DFT results

We ran DFT-PBEsol on a Hf-for-Nb substitution in Ti2NbSn [P42/mmc, tetragonal] (on 1 of 8 sublattice sites) and found that its substitution energy is -0.02 eV.

When Zn substituting for Sb (3-fold site) in Sb2AsS2 [C2/m] (1 in 12) is calculated with DFT-r2SCAN (remark: doubtful: it includes the strain energy of another functional's geometry), the substitution energy is 0.58 eV.

We ran DFT-PBEsol on a Lu-for-Ti substitution in cubic perovskite SrTiO3 (on 1 of 8 sublattice sites) and found that its substitution energy is 2.87 eV.

When an In-for-Si substitution in Sc5Si3 [P63/mcm, hexagonal] (on 1 of 12 sublattice sites) is calculated with r²SCAN+rVV10+SOC (remark: doubtful: it includes the strain energy of another functional's geometry), the substitution energy is 1.23 eV.

When a Sb-for-Si substitution in SrAl3Si [I4mm, tetragonal] (on 1 of 5 sublattice sites) is calculated with DFT-PBEsol, the substitution energy is 0.26 eV.

We ran optB88-vdW on a Cd-for-Au substitution (site 4 of 5) in Mg3Au12In [P4/mmm, tetragonal] (on 1 of 24 sublattice sites) (remark: doubtful: it includes the strain energy of another functional's geometry) and found that its substitution energy is 0.08 eV.

We ran AM05 on a P-for-S substitution (site 2 of 3) in K3HWOS4 [Pmn21, orthorhombic] (on 1 of 16 sublattice sites) (remark: doubtful: it includes the strain energy of another functional's geometry) and found that its substitution energy is 2.82 eV.

We ran DFT (LDA) on a Sb-for-Hg substitution (site 2 of 4) in Cd3Hg4Te7 [Cm, monoclinic] (on 1 of 8 sublattice sites) (remark: doubtful: it includes the strain energy of another functional's geometry) and found that its substitution energy is 1.64 eV.

When a P-for-Se substitution in La4PtSeS2 [P2/m, monoclinic] (on 1 of 4 sublattice sites) is calculated with DFT-HSE06, the substitution energy is 0.86 eV.

We ran AM05 on Cd substituting for Ag in chalcopyrite AgGaSe2 [I-42d] (1 in 8) (remark: doubtful: it includes the strain energy of another functional's geometry) and found that its substitution energy is 0.16 eV.

We ran BEEF-vdW on a Fe-for-Ni substitution in W6PtNi [P4/mmm, tetragonal] (on 1 of 4 sublattice sites) (remark: doubtful: it includes the strain energy of another functional's geometry) and found that its substitution energy is 0.55 eV.

When a Nb-for-Zr substitution in ZrTiZnGa [I-4m2, tetragonal] (on 1 of 8 sublattice sites) is calculated with DFT-HSE06, the substitution energy is 0.23 eV.

We ran optB88-vdW on a Zr-for-La substitution in Th3P4-type La3Se4 (on 1 of 12 sublattice sites) (remark: doubtful: it includes the strain energy of another functional's geometry) and found that its substitution energy is 2.33 eV.

When a Se-for-Sb substitution (next to 1 Al and 3 Ga) in ordered Ga0.625Al0.375As0.75Sb0.25 [Pm, monoclinic] (on 1 of 4 sublattice sites) is calculated with r²SCAN-L (remark: doubtful: it includes the strain energy of another functional's geometry), the substitution energy is -0.07 eV.

When a Pt-for-Ni substitution in Sc2MnNi2 [C2/m, monoclinic] (on 1 of 12 sublattice sites) is calculated with PET-OMat-S (machine-learned potential), the substitution energy is -1.25 eV.

When Au substituting for V in VCo3 [Pm-3m] (1 in 8) is calculated with rMS-RPBEl, the substitution energy is 3.08 eV.

When V substituting for Mo in γ-MoC [P-6m2] (1 in 18) is calculated with SOGGA (remark: doubtful: it includes the strain energy of another functional's geometry), the substitution energy is 0.13 eV.

When a Mn-for-Ni substitution in TiRuNiAl [F-43m, cubic] (on 1 of 8 sublattice sites) is calculated with r²SCAN+rVV10, the substitution energy is 0.03 eV.

We ran DFT-PBEsol on a P-for-N substitution in Zr6N [C2/m, monoclinic] (on 1 of 4 sublattice sites) and found that its substitution energy is 2.24 eV.

When a Pt-for-Fe substitution in FeIr7 [I4/mmm, tetragonal] (on 1 of 4 sublattice sites) is calculated with DFT-PBEsol, the substitution energy is 0.66 eV.

We ran MACE-MPA-0 (machine-learned potential) on a Ni-for-Pd substitution (site 2 of 3) in RhPd3Te6 [R3, rhombohedral] (on 1 of 12 sublattice sites) and found that its substitution energy is 0.49 eV.

We ran SCAN on Hg substituting for Al (site 2 of 5) in NbWAl10 [P312] (1 in 40) (remark: doubtful: it includes the strain energy of another functional's geometry) and found that its substitution energy is 1.64 eV.

We ran DFT-PBEsol on Re substituting for Zr in Zr3O [P6322] (1 in 18) and found that its substitution energy is 2.12 eV.

We ran DFT-PBEsol on an Al-for-Mg substitution (next to 6 Mg and 8 Zn) in Mg5PtZn4 [P4/mmm, tetragonal] (on 1 of 20 sublattice sites) and found that its substitution energy is 0.18 eV.